PET-OMat-S (machine-learned potential) run on Ag1 Al1 Cu5 Pt1 (No. 160) (remark: without LO-TO splitting) finished: highest optical phonon frequency at Γ = 259 1/cm
PET-OMat-S (machine-learned potential) run on Au1 Ni1 Ta1 Ti1 (No. 99) (remark: without LO-TO splitting) finished: highest optical phonon frequency at Γ = 265 1/cm
PET-MAD-S 1.6 (machine-learned potential) run on Ir1 Ti1 Zn2 (No. 216) (remark: without LO-TO splitting) finished: highest optical phonon frequency at Γ = 249 1/cm
DFT-PBEsol run on Al3 Ru1 Sc3 Sn2 (No. 189) (remark: without LO-TO splitting) finished: highest optical phonon frequency at Γ = 374 1/cm
SevenNet-l3i5 (machine-learned potential) run on Y3CBi (P63/mmc) (remark: without LO-TO splitting) finished: highest optical phonon frequency at Γ = 494 1/cm
DFT-PBEsol run on Cr1 N1 Ta1 (No. 157) (remark: without LO-TO splitting) finished: highest optical phonon frequency at Γ = 672 1/cm
DFT-PBEsol run on HfCo4Ge6 (I-42m) (remark: without LO-TO splitting) finished: highest optical phonon frequency at Γ = 340 1/cm
DFT-PBEsol run on C1 Hf2 Mg1 (No. 166) (remark: without LO-TO splitting) finished: highest optical phonon frequency at Γ = 607 1/cm
DFT-PBEsol run on TaNb2Al (P4/mmm) (remark: without LO-TO splitting) finished: highest optical phonon frequency at Γ = 308 1/cm
PET-MAD-S 1.6 (machine-learned potential) run on Ag1 Ba1 Mg2 Zn1 (No. 107) (remark: without LO-TO splitting) finished: highest optical phonon frequency at Γ = 218 1/cm
PET-OMat-S (machine-learned potential) run on Sb1 Sc2 Se1 (No. 187) (remark: without LO-TO splitting) finished: highest optical phonon frequency at Γ = 263 1/cm
PET-OMAD-S (machine-learned potential) run on ordered Hf₀.₅Ti₀.₅Si₂ (No. 22) (remark: without LO-TO splitting) finished: highest optical phonon frequency at Γ = 388 1/cm
MACE-MPA-0+D3(BJ) (machine-learned potential) run on As1 Cu1 In2 S2 (No. 119) (remark: without LO-TO splitting) finished: highest optical phonon frequency at Γ = 297 1/cm
PET-OMAD-S (machine-learned potential) run on La3Pd2Si2N3 (I4/mmm) (remark: without LO-TO splitting) finished: highest optical phonon frequency at Γ = 845 1/cm
PET-OMat-S (machine-learned potential) run on Ge2 Ni1 Zr2 (No. 12) (remark: without LO-TO splitting) finished: highest optical phonon frequency at Γ = 297 1/cm
DFT-PBEsol run on Ag5 Au6 Sn1 (No. 12) (remark: without LO-TO splitting) finished: highest optical phonon frequency at Γ = 164 1/cm
DFT-PBEsol run on Ag2 Cd1 Si1 Te4 (No. 121) (remark: without LO-TO splitting) finished: highest optical phonon frequency at Γ = 344 1/cm
DFT-PBEsol run on Ag1 Nb1 Zr2 (No. 123) (remark: without LO-TO splitting) finished: highest optical phonon frequency at Γ = 203 1/cm
DFT-PBEsol run on Cs1 Li2 Sb1 (No. 59) (remark: without LO-TO splitting) finished: highest optical phonon frequency at Γ = 397 1/cm
DFT-PBEsol run on Ti4MoC4 (I4/m) (remark: without LO-TO splitting) finished: highest optical phonon frequency at Γ = 699 1/cm
MACE-MPA-0 (machine-learned potential) run on Co5 Fe1 Pd2 (No. 156) (remark: without LO-TO splitting) finished: highest optical phonon frequency at Γ = 244 1/cm
SevenNet-0 (machine-learned potential) run on Cd1 S1 Te2 Zn2 (No. 156) (remark: without LO-TO splitting) finished: highest optical phonon frequency at Γ = 252 1/cm
PET-MAD-S 1.6 (machine-learned potential) run on Li2TlAsI6 (R-3) (remark: without LO-TO splitting) finished: highest optical phonon frequency at Γ = 238 1/cm
DFT-PBEsol run on MgIr2O6 (P42/mnm) (remark: without LO-TO splitting) finished: highest optical phonon frequency at Γ = 746 1/cm
SevenNet-l3i5 (machine-learned potential) run on B1 Fe1 Y1 (No. 129) (remark: without LO-TO splitting) finished: highest optical phonon frequency at Γ = 616 1/cm
PET-OMat-S (machine-learned potential) run on Al12 Ti1 (No. 204) (remark: without LO-TO splitting) finished: highest optical phonon frequency at Γ = 316 1/cm
DFT-PBEsol run on Ga2 Sc1 Zn2 (No. 139) (remark: without LO-TO splitting) finished: highest optical phonon frequency at Γ = 295 1/cm
MACE-MPA-0 (machine-learned potential) run on TaIrO4 (C2/m) (remark: without LO-TO splitting) finished: highest optical phonon frequency at Γ = 864 1/cm
DFT-PBEsol run on Ta5Cr (Cmmm) (remark: without LO-TO splitting) finished: highest optical phonon frequency at Γ = 224 1/cm
PET-OMat-S (machine-learned potential) run on Ga3 Ru1 Zr2 (No. 194) (remark: without LO-TO splitting) finished: highest optical phonon frequency at Γ = 298 1/cm
DFT-PBEsol run on NbAu (P4/mmm) (remark: without LO-TO splitting) finished: highest optical phonon frequency at Γ = 190 1/cm
DFT-PBEsol run on In1 P1 Rh2 (No. 59) (remark: without LO-TO splitting) finished: highest optical phonon frequency at Γ = 427 1/cm